[HSE06 hybrid DFT] Al_In near the a-HfO2/a-In2O3 interface, in the amorphous In2O3, 3.0 Å away from interface 1 (remark: one site in one model; a metastable level; the glass itself may hold the carrier; this method missed its lab check): transition level above valence band of amorphous In2O3 (+1/0) = 0.96 eV